DFT results

crystal & space group & case & method & remark & defect formation energy [eV] \\
\hline
Cd3 Cu2 O8 Sn3 & C2, no. 5 & neutral Sn vacancy defect (site 1 of 2), relative to the pure elements, supercell of 32 atoms & DFT-r2SCAN & - & 0.91 \\
Ge1 N8 Si5 & Pm, no. 6 & neutral N vacancy defect (site 1 of 8), relative to the pure elements, supercell of 28 atoms & DFT-PBEsol & doubtful & 5.38 \\
N3 Sc2 Y1 & P3̄m1, no. 164 & neutral Y antisite on the Sc site, relative to the pure elements, supercell of 24 atoms & DFT-PBE & doubtful: it includes the strain energy of another functional's geometry & 0.98 \\
defect chalcopyrite CdGa2Te4 & I-4 & neutral Te-on-Ga antisite (site 2 of 2), 35-atom cell, from the pure elements & DFT-PBEsol & doubtful: it includes the strain energy of another functional's geometry & 2.17 \\
Al3 B1 N4 & Cmc2₁, no. 36 & neutral B vacancy defect, relative to the pure elements, supercell of 32 atoms & DFT-PBE & - & 7.31 \\
cubic ZrN & - & neutral Zr vacancy defect, supercell size: 32 atoms, chemical potential limit: N-rich & r²SCAN+SOC & doubtful: it includes the strain energy of another functional's geometry & -0.99 \\
Cu1 P2 & P2₁/c, no. 14 & neutral P antisite on the Cu site, supercell size: 24 atoms, chemical potential limit: P-rich & DFT-PBEsol & - & 2.16 \\
As1 Li6 O8 Sb1 & P2, no. 3 & neutral O vacancy defect (next to 1 As), relative to the pure elements, supercell of 32 atoms & SevenNet-l3i5 (machine-learned potential) & - & 3.17 \\
4Ha-NbSe₂ & - & neutral Se vacancy defect (site 1 of 4), supercell size: 36 atoms, chemical potential limit: Se-rich & PET-MAD-S 1.6 (machine-learned potential) & doubtful: it includes the strain energy of another functional's geometry & 2.72 \\
GeSb4Te4 & P-3m1 & neutral Sb-on-Ge antisite, 36-atom cell, from the pure elements & DFT-PBE & doubtful & 0.44 \\
Ge3 N8 Si3 & Pm, no. 6 & neutral Si vacancy defect (site 2 of 3), relative to the pure elements, supercell of 28 atoms & SCAN & doubtful: it includes the strain energy of another functional's geometry & 11.47 \\
Zr2PtNiSn2 & R3m & neutral Ni interstitial, 24-atom cell, from the pure elements & PET-OMat-S (machine-learned potential) & - & 0.52 \\
Mg1 O3 Zn2 & Pmm2, no. 25 & neutral Zn vacancy defect (site 1 of 3), relative to the pure elements, supercell of 24 atoms & DFT-PBEsol & - & 5.75 \\
Mo1 Se4 W1 & P6̄m2, no. 187 & neutral H in an interstitial position, relative to the pure elements, supercell of 24 atoms & DFT (LDA) & doubtful: it includes the strain energy of another functional's geometry & 0.67 \\
Ge1 Hf4 O16 Si1 Ti2 & P4̄m2, no. 115 & neutral O vacancy defect (site 2 of 4), relative to the pure elements, supercell of 24 atoms & PW91 & doubtful: it includes the strain energy of another functional's geometry & 6.07 \\
Ag1 Se2 Sn1 & R3̄m, no. 166 & neutral Se antisite on the Sn site, relative to the pure elements, supercell of 28 atoms & DFT-PBE & - & 1.67 \\